| compound | symmetry | system | theory | computed minimum direct energy gap [eV] | measured |
|---|---|---|---|---|---|
| orthorhombic SnGeN2 | No. 46 | -0.5% biaxial strain in the (001) plane | PBE0@PBE | 2.822 | - |
| cubic CaTiO3 | Pm-3m | - | HSE03 | 3.654 | CaTiO3 (orthorhombic perovskite, Pnma): smallest direct gap = 3.5 eV (Gamma-Gamma, approximate) |